ωB97M-V//ωB97X-D3(BJ) run on gaseous CoI2, name: cobalt diiodide finished: Co 3d contribution to the orbital occupied by the extra electron at the optimized anion geometry = 94 %, I 5p contribution to the orbital occupied by the extra electron at the optimized anion geometry = 5 %, root-mean-square orbital radius r_rms of the excess electron (relaxed anion) = 1.0 angstrom
ωB97M-V//ωB97X-D3(BJ) run on gaseous CoClBr, name: bromochlorocobalt finished: Co 3d contribution to the orbital occupied by the extra electron at the optimized anion geometry = 95 %, root-mean-square orbital radius r_rms of the excess electron (relaxed anion) = 0.9 angstrom